Formula & Theory & Work of separation [J/m²] & Shortest distance across [Å] & Interface dipole [eV] \\
\hline
P42/mbc PdSe(100) on P3121 Te(10-10) & r²SCAN+rVV10 & 0.71 & 2.61 & 0.67 \\